Calculated properties

crystal & system & theory & remark & result \\
\hline
an isolated pair of neutral P and In atoms & lowest electronic state found, relative to the separate atoms & scalar-relativistic MP2 & not checked against measurements & pair potential V(r) at r = 1.2 Å 46.15 eV; pair potential V(r) at r = 1.3 Å 30.19 eV; pair potential V(r) at r = 1.4 Å 19.52 eV; pair potential V(r) at r = 1.5 Å 12.26 eV; pair potential V(r) at r = 1.6 Å 7.306 eV; pair potential V(r) at r = 1.8 Å 1.781 eV \\
free pair of neutral gallium and osmium atoms & lowest electronic state found, relative to the separated-atom limit & scalar-relativistic Hartree-Fock & not checked against measurements; lacks spin-orbit coupling, which matters here & pair potential V(r) at r = 1.6 Å 12.96 eV; pair potential V(r) at r = 1.8 Å 4.895 eV; pair potential V(r) at r = 2 Å 1.534 eV; pair potential V(r) at r = 2.2 Å -0.061 eV \\
an isolated pair of neutral Al and Re atoms & lowest electronic state found, relative to the separate atoms & scalar-relativistic PBE0 & not checked against measurements; lacks spin-orbit coupling, which matters here & pair potential V(r) at r = 0.9 Å 178.4 eV; pair potential V(r) at r = 1 Å 113.7 eV; pair potential V(r) at r = 1.1 Å 72.90 eV; pair potential V(r) at r = 1.2 Å 47.11 eV; pair potential V(r) at r = 1.3 Å 30.88 eV; pair potential V(r) at r = 1.4 Å 19.99 eV \\
free pair of neutral nickel and osmium atoms & lowest electronic state found, relative to the separated-atom limit & scalar-relativistic MP2 & not checked against measurements; lacks spin-orbit coupling, which matters here & pair potential V(r) at r = 1 Å 141.6 eV; pair potential V(r) at r = 1.1 Å 83.87 eV; pair potential V(r) at r = 1.2 Å 49.15 eV; pair potential V(r) at r = 1.3 Å 28.16 eV \\
an isolated pair of neutral B and N atoms & lowest electronic state found, relative to the separate atoms & scalar-relativistic CCSD(T) & not checked against measurements & pair potential V(r) at r = 0.05 Å 7371.3 eV; pair potential V(r) at r = 0.07 Å 4738.6 eV; pair potential V(r) at r = 0.1 Å 2871.6 eV; pair potential V(r) at r = 0.125 Å 2046.3 eV; pair potential V(r) at r = 0.2 Å 897.1 eV; pair potential V(r) at r = 0.25 Å 566.7 eV \\
free pair of neutral zirconium and antimony atoms & lowest electronic state found, relative to the separated-atom limit & scalar-relativistic PBE0 & not checked against measurements & pair potential V(r) at r = 1.4 Å 50.10 eV; pair potential V(r) at r = 1.5 Å 33.70 eV; pair potential V(r) at r = 1.6 Å 22.67 eV; pair potential V(r) at r = 1.8 Å 8.792 eV; pair potential V(r) at r = 2 Å 1.854 eV; pair potential V(r) at r = 2.2 Å -1.380 eV \\
free pair of neutral selenium and lead atoms & lowest electronic state found, relative to the separated-atom limit & scalar-relativistic ωB97M-V & not checked against measurements; lacks spin-orbit coupling, which matters here & pair potential V(r) at r = 1.8 Å 3.485 eV; pair potential V(r) at r = 2 Å -1.685 eV; pair potential V(r) at r = 2.2 Å -3.656 eV \\
free pair of neutral fluorine and barium atoms & lowest electronic state found, relative to the separated-atom limit & scalar-relativistic PBE0 & not checked against measurements & pair potential V(r) at r = 0.2 Å 8939.8 eV; pair potential V(r) at r = 0.25 Å 5500.1 eV; pair potential V(r) at r = 0.3 Å 3642.3 eV; pair potential V(r) at r = 0.35 Å 2537.1 eV; pair potential V(r) at r = 0.4 Å 1803.5 eV; pair potential V(r) at r = 0.45 Å 1301.1 eV \\
free pair of neutral bromine and zirconium atoms & lowest electronic state found, relative to the separated-atom limit & scalar-relativistic MP2 & not checked against measurements & pair potential V(r) at r = 0.9 Å 272.9 eV; pair potential V(r) at r = 1 Å 180.1 eV; pair potential V(r) at r = 1.1 Å 120.0 eV; pair potential V(r) at r = 1.2 Å 80.14 eV; pair potential V(r) at r = 1.3 Å 53.29 eV; pair potential V(r) at r = 1.4 Å 34.51 eV \\
free pair of neutral silicon and bismuth atoms & lowest electronic state found, relative to the separated-atom limit & scalar-relativistic r²SCAN & not checked against measurements & pair potential V(r) at r = 0.25 Å 10799.8 eV; pair potential V(r) at r = 0.3 Å 6952.0 eV; pair potential V(r) at r = 0.35 Å 4707.4 eV; pair potential V(r) at r = 0.4 Å 3295.1 eV; pair potential V(r) at r = 0.45 Å 2357.0 eV; pair potential V(r) at r = 0.5 Å 1722.5 eV \\
free pair of neutral potassium and hafnium atoms & lowest electronic state found, relative to the separated-atom limit & scalar-relativistic Hartree-Fock & not checked against measurements; lacks spin-orbit coupling, which matters here & pair potential V(r) at r = 2.8 Å 0.780 eV; pair potential V(r) at r = 3 Å 0.525 eV \\
free pair of neutral lithium and zirconium atoms & lowest electronic state found, relative to the separated-atom limit & scalar-relativistic PBE0 & not checked against measurements & pair potential V(r) at r = 0.1 Å 8292.0 eV; pair potential V(r) at r = 0.125 Å 5735.2 eV; pair potential V(r) at r = 0.15 Å 4149.2 eV; pair potential V(r) at r = 0.2 Å 2405.8 eV; pair potential V(r) at r = 0.25 Å 1553.2 eV; pair potential V(r) at r = 0.3 Å 1075.6 eV \\
free pair of neutral selenium and thallium atoms & lowest electronic state found, relative to the separated-atom limit & scalar-relativistic PBE0 & not checked against measurements & pair potential V(r) at r = 0.8 Å 612.1 eV; pair potential V(r) at r = 0.9 Å 375.8 eV; pair potential V(r) at r = 1 Å 232.9 eV \\
an isolated pair of neutral Se and Ag atoms & lowest electronic state found, relative to the separate atoms & scalar-relativistic PBE0 & not checked against measurements & pair potential V(r) at r = 1.3 Å 42.98 eV; pair potential V(r) at r = 1.4 Å 26.79 eV; pair potential V(r) at r = 1.5 Å 16.38 eV; pair potential V(r) at r = 1.6 Å 9.603 eV; pair potential V(r) at r = 1.8 Å 2.282 eV; pair potential V(r) at r = 2 Å -0.757 eV \\
free pair of neutral neon and iodine atoms & lowest electronic state found, relative to the separated-atom limit & scalar-relativistic PBE0 & not checked against measurements & pair potential V(r) at r = 1.8 Å 4.257 eV; pair potential V(r) at r = 2 Å 2.137 eV; pair potential V(r) at r = 2.2 Å 1.055 eV; pair potential V(r) at r = 2.4 Å 0.510 eV; pair potential V(r) at r = 2.6 Å 0.239 eV; pair potential V(r) at r = 2.8 Å 0.106 eV \\
an isolated pair of neutral O and Rh atoms & lowest electronic state found, relative to the separate atoms & scalar-relativistic MP2 & not checked against measurements & pair potential V(r) at r = 0.7 Å 210.2 eV; pair potential V(r) at r = 0.8 Å 116.0 eV; pair potential V(r) at r = 0.9 Å 65.10 eV; pair potential V(r) at r = 1 Å 36.10 eV; pair potential V(r) at r = 1.1 Å 18.80 eV; pair potential V(r) at r = 1.2 Å 8.200 eV \\